Crystal, Functional, Distance to the nearest W atom (at the easiest hop's saddle) [Å], Height above the clean surface's outermost atom (at the easiest hop's saddle) [Å], Bader charge (at the easiest hop's saddle) [e], Magnitude of its Hirshfeld spin moment (at the easiest hop's saddle) [μB]
single iron atom on the (211) face of tungsten, DFT-PBEsol, 2.37, 1.14, -0.05, 2.61